Calculated properties

Q: What does r²SCAN+rVV10 give for cubic MgS(100) deposited on cubic SrTiO3(100)?
A: The interfacial work of separation is 0.627 J m⁻², the minimum distance across the interface d_min is 2.05 Å and the interface dipole potential step ΔV is 0.530 eV.